Calculated properties

(100)-oriented WTiO5 surface [Pmn2_1, #31], 9.5 Å film; DFT (PBE); mean distance to the nearest neighbour: 1.786 Å; distance between the film's outermost nuclei: 8.526 Å; shortest distance between two atoms: 1.683 Å
(110)-oriented Zn2PdTi surface [P4/mmm, #123], 8.5 Å film; DFT (PBEsol); mean distance to the nearest neighbour: 2.595 Å; distance between the film's outermost nuclei: 6.556 Å; shortest distance between two atoms: 2.560 Å
GeBiSbTe4 [R3m, #160], free-standing 2D crystal, 2 layers; rev-vdW-DF2; mean distance to the nearest neighbour: 3.007 Å; height between the outermost atoms: 25.13 Å; mean spacing of the layers: 13.95 Å
Si3CSn2 [Imm2], (010) surface, 5.9 Å film; DFT (PBEsol); mean distance to the nearest neighbour: 2.204 Å; distance between the film's outermost nuclei: 4.058 Å; shortest distance between two atoms: 1.998 Å
delafossite CuInO2 [R-3m], (10-10) surface, 5.8 Å film; DFT (PBE); mean distance to the nearest neighbour: 1.879 Å; distance between the film's outermost nuclei: 5.463 Å; shortest distance between two atoms: 1.742 Å
(110)-oriented B2 CdCa surface, 16.0 Å film; DFT (PBEsol); mean distance to the nearest neighbour: 3.219 Å; distance between the film's outermost nuclei: 13.54 Å; shortest distance between two atoms: 3.169 Å
VSi [Amm2], (010) surface, 6.0 Å film; DFT (PBE); mean distance to the nearest neighbour: 2.460 Å; distance between the film's outermost nuclei: 4.366 Å; shortest distance between two atoms: 2.445 Å
tetragonal WSi2 [I4/mmm], (110) surface, 9.1 Å film; DFT (PBEsol); mean distance to the nearest neighbour: 2.525 Å; distance between the film's outermost nuclei: 6.909 Å; shortest distance between two atoms: 2.495 Å
(11-20)-oriented delafossite CuYO2 surface [R-3m, #166], 5.3 Å film; DFT (PBEsol); mean distance to the nearest neighbour: 1.891 Å; distance between the film's outermost nuclei: 3.277 Å; shortest distance between two atoms: 1.792 Å
Sb8Se5STe6 [P1], sheet, 1 layer; PBE+D3(BJ); mean distance to the nearest neighbour: 2.846 Å; height between the outermost atoms: 7.402 Å; lattice constant a: 8.217 Å; lattice constant b: 14.21 Å
RuCo2 [P-3m1], (0001) surface, 12.5 Å film; DFT (PBE); mean distance to the nearest neighbour: 2.510 Å; distance between the film's outermost nuclei: 10.37 Å; shortest distance between two atoms: 2.457 Å
(100)-oriented Cs2S3 surface [Cmc2_1, #36], 7.6 Å film; r2SCAN meta-GGA; mean distance to the nearest neighbour: 2.616 Å; distance between the film's outermost nuclei: 6.910 Å; shortest distance between two atoms: 2.058 Å
HfTa2C3 [P-3m1], (10-10) surface, 11.0 Å film; DFT (PBEsol); mean distance to the nearest neighbour: 2.114 Å; distance between the film's outermost nuclei: 9.786 Å; shortest distance between two atoms: 1.993 Å
(110)-oriented WGe2 surface [I4/mmm, #139], 4.7 Å film; DFT (PBEsol); mean distance to the nearest neighbour: 2.611 Å; distance between the film's outermost nuclei: 2.789 Å; shortest distance between two atoms: 2.611 Å
PbSO3 [P21/m], (010) surface, 8.0 Å film; r2SCAN meta-GGA; mean distance to the nearest neighbour: 1.728 Å; distance between the film's outermost nuclei: 7.581 Å; shortest distance between two atoms: 1.507 Å
ordered MoS0.5Se1.5 [Pmn2_1, #31], free-standing 2D crystal, 1 layer; r²SCAN+D3(BJ); mean distance to the nearest neighbour: 2.464 Å; height between the outermost atoms: 3.370 Å; lattice constant a: 3.270 Å; lattice constant b: 5.660 Å
(11-20)-oriented 1T-PtTe2 surface, 4.1 Å film; DFT-LDA; mean distance to the nearest neighbour: 2.522 Å; distance between the film's outermost nuclei: 1.833 Å; shortest distance between two atoms: 2.522 Å
BiSbS3 [Cm, #8], free-standing 2D crystal, 1 layer; r²SCAN+D3(BJ); mean distance to the nearest neighbour: 2.530 Å; height between the outermost atoms: 6.694 Å; lattice constant a: 3.839 Å; lattice constant b: 14.41 Å
(11-20)-oriented CdPbTe2 surface [R-3m, #166], 6.6 Å film; DFT (PBEsol); mean distance to the nearest neighbour: 2.905 Å; distance between the film's outermost nuclei: 4.564 Å; shortest distance between two atoms: 2.784 Å
SrZrAg2Ga2 [Imm2], (100) surface, 4.3 Å film; DFT (PBE); mean distance to the nearest neighbour: 2.799 Å; distance between the film's outermost nuclei: 3.215 Å; shortest distance between two atoms: 2.649 Å
W2SSe3 [C2/m], sheet, 1 layer; PBE+D3(BJ); mean distance to the nearest neighbour: 2.473 Å; height between the outermost atoms: 3.425 Å; lattice constant a: 3.254 Å; lattice constant b: 5.631 Å
(10-10)-oriented hexagonal GaInO3 surface, 8.6 Å film; DFT (PBEsol); mean distance to the nearest neighbour: 1.966 Å; distance between the film's outermost nuclei: 7.830 Å; shortest distance between two atoms: 1.827 Å
CdLa, thin (110)-oriented layer, about 11 Å thick, with Hg for the outermost Cd; DFT (PBEsol); mean distance to the nearest neighbour: 3.246 Å; height between the outermost atoms: 8.269 Å; distance from a replaced site to the nearest atom of the rest of the film: 3.257 Å
(100)-oriented ordered Zr0.5Ti0.5N surface [C2/m, #12], 6.7 Å film; DFT (PBE); mean distance to the nearest neighbour: 2.127 Å; distance between the film's outermost nuclei: 4.618 Å; shortest distance between two atoms: 2.018 Å
(110)-oriented NiPtFeMn surface [P4mm, #99], 7.6 Å film; DFT (PBEsol); mean distance to the nearest neighbour: 2.465 Å; distance between the film's outermost nuclei: 6.165 Å; shortest distance between two atoms: 2.368 Å
(010)-oriented ordered Cd0.75Hg0.25Te surface [Cm, #8], 11.5 Å film; DFT (PBEsol); mean distance to the nearest neighbour: 2.778 Å; distance between the film's outermost nuclei: 9.617 Å; shortest distance between two atoms: 2.741 Å
(11-20)-oriented NiCoSi4 surface [R-3m, #166], 7.6 Å film; DFT (PBE); mean distance to the nearest neighbour: 2.321 Å; distance between the film's outermost nuclei: 5.846 Å; shortest distance between two atoms: 2.294 Å
(11-20)-oriented Al2GaInP4 surface [R3m, #160], 3.9 Å film; DFT (PBEsol); mean distance to the nearest neighbour: 2.319 Å; distance between the film's outermost nuclei: 2.709 Å; shortest distance between two atoms: 2.280 Å
(100)-oriented FeB-type HfSi surface [Pnma, #62], 3.4 Å film; DFT (PBEsol); mean distance to the nearest neighbour: 2.525 Å; distance between the film's outermost nuclei: 1.925 Å; shortest distance between two atoms: 2.459 Å
(001)-oriented FeB-type MnB surface [Pnma, #62], 4.1 Å film; DFT (PBEsol) (remark: doubtful); mean distance to the nearest neighbour: 1.874 Å; distance between the film's outermost nuclei: 2.945 Å; shortest distance between two atoms: 1.663 Å
rhombohedral BN, free-standing 2D crystal, 4 layers; r²SCAN+rVV10; mean distance to the nearest neighbour: 1.443 Å; mean spacing of the layers: 3.274 Å
(11-20)-oriented ordered CdS0.2Se0.8 surface [R3m, #160], 6.5 Å film; DFT (PBE); mean distance to the nearest neighbour: 2.599 Å; distance between the film's outermost nuclei: 4.738 Å; shortest distance between two atoms: 2.492 Å